Bi at the Σ5 (310)[001] symmetric tilt grain boundary in bcc Mo, most stable site, one solute atom per 0.78 nm² / r2SCAN meta-GGA / nearest Mo neighbor distance of the Bi solute: 2.72 Å / Bader charge of the Bi solute: -0.34 e / V_Voronoi of the Bi solute: 19.0 Å^3